film of hexagonal Pt₂B(0001) on cubic Cu₂O(111) by r2SCAN+rVV10 → shortest distance across 2.05 Å, interface dipole 0.568 eV